Calculated properties

rSCAN run on VAu [#123], -3% [001] uniaxial strain finished: electronic DOS in a window of about ±0.2 eV centered on the Fermi energy = 1.214 states/eV per atom, mean Fermi speed = 3.462 10⁵ m/s
DFT (PBEsol) run on Rh6PdCu [#12] finished: electronic DOS in a window of about ±0.2 eV centered on the Fermi energy = 1.341 states/eV per atom
DFT (LDA) run on UPdSb2 [#129] (remark: not the ground state) finished: electronic DOS in a window of about ±0.2 eV centered on the Fermi energy = 2.169 states/eV per atom, DOS spin polarization near E_F = 81.33 %, largest atomic spin magnetic moment = 1.566 μ_B
hybrid DFT (HSE06) run on TaMoSi2C4 [#156], under an applied pressure of 6 GPa finished: electronic DOS in a window of about ±0.2 eV centered on the Fermi energy = 0.277 states/eV per atom